{"compound": "an intermediate of the gas-phase ligand exchange PtH(CH3)(CO)2 + SiH4 → PtH2(CO)2 + SiH3CH3", "system": "singlet, whose only reacting bonds are the old Pt-C and the new Pt-H", "method": "ωB97X-D3(BJ)", "Pt-C distance (bond that the reaction breaks) [Å]": 2.17, "Pt-C Mayer bond order (bond that the reaction breaks)": 0.72, "Si-H distance (bond that the reaction breaks) [Å]": 2.79, "Si-H Mayer bond order (bond that the reaction breaks)": 0.07, "Pt-H distance (bond that the reaction forms) [Å]": 1.63, "Pt-H Mayer bond order (bond that the reaction forms)": 0.74}